First-principles data

free-standing 1T-PtS2 monolayer with Co at the Pt site
functional: dielectric-dependent range-separated hybrid r²SCAN
remark: a charge is only barely stable
equilibrium charge state at midgap: -1 e
upper limit of the stable charge-state range: 1 e
minimum stable charge state: -1 e

Ru(cyclo[CH2CHCHCHCHCH])(PhEt) adsorbed on Ru(0001), PhEt: ethylbenzene
functional: rev-vdW-DF2
d_Ru–H of the adsorbed species: 1.88 Å

a-SiO2 slab with 4.1 surface OH per nm², reaction O-H* + Mo(NMe2)4 → O-Mo(NMe2)3* + HNMe2 (Mo(NMe2)4 = tetrakis(dimethylamido)molybdenum) at a full inhibitor layer of (dimethylamino)trimethylsilane (bound by SiMe3(NMe2) + H* → SiC3H9* + C2H7N; 2.8 per nm²), less one molecule per cell,, supercell area of 1.45 nm²
functional: HSE06-D3(BJ)//r²SCAN+rVV10
remark: not checked against measurements; from a constrained structure, not a true saddle; its electronic state is in doubt; one patch of a glass that a learned potential made; the slab has a lower form
transition-state energy relative to the separated reactants: 0.32 eV
reaction barrier from the adsorbed state: 1.09 eV

As diffusion along the Σ5 (210)[001] symmetric tilt grain boundary in fcc Cu
functional: r²SCAN
remark: this method missed its lab check
migration barrier of the As_Cu–V_Cu complex in the [001] direction: 0.56 eV
barrier to arsenic migration by an interstitial or interstitialcy mechanism along [001]: 0.65 eV
barrier to arsenic migration by an interstitial or interstitialcy mechanism along [1-20]: 1.00 eV

amorphous oxide of In and Ga in the atomic ratio 1:2, O atom (bonded to 3 Ga at 1.87 to 1.93 Å), undefected host, quenched structure no. 2
functional: LAK on r²SCAN geometries
remark: such values missed their lab check; a learned potential made the glass
¹⁷O quadrupolar coupling constant C_Q: 5.62 MHz

bare W(110) surface, reaction HfCp(NMe2)3 → C11H22HfN3* + H* (by C-H scission; HfCp(NMe2)3 = (cyclopentadienyl)tris(dimethylamido)hafnium) at a full inhibitor layer of pyrrole (bound by pyrrole → C4H4N* + ½ H2; 4.7 per nm²), less one molecule per cell,, at a gas pressure of 10 Pa, in a 1.48 nm² simulation cell
functional: transition-state theory on r²SCAN+rVV10
remark: not checked against measurements; a product has no bond to the surface, and might desorb; assumes that the H is carried off; with estimated vibrations
log10 of the site-normalized net reaction rate in s⁻¹ at 150 °C, with competing channels neglected: -2.9
log10 of the site-normalized net reaction rate in s⁻¹ at 250 °C, with competing channels neglected: -3.8
log10 of the site-normalized net reaction rate in s⁻¹ at 350 °C, with competing channels neglected: -4.3

intermediate complex in the gas-phase protolytic reaction between TiBr4 and N2H4 forming Ti(NH2NH)Br3 and HBr, on the singlet surface, old H-N bond retained and new Ti-N bond formed, other reacting bonds absent
functional: r²SCAN-D4//ωB97X-D3(BJ)
remark: not checked against measurements
enthalpy change from the free reactants at 298 K: -16.7 kJ mol⁻¹

the gas-phase dissociation Hf(CH2Ph)Cl3⁺ (rearranged) → Hf(CH2Ph)Cl2 + Cl⁺
functional: ωB97M-V//ωB97X-D3(BJ)
remark: not checked against measurements
0 K dissociation energy: 10.51 eV